Calculated properties

* yttrium copper beryllium oxide Y<sub>7</sub>Cu<sub>16</sub>BeO<sub>32</sub> (P1, triclinic): HSE06 volume 10.8 Å³/atom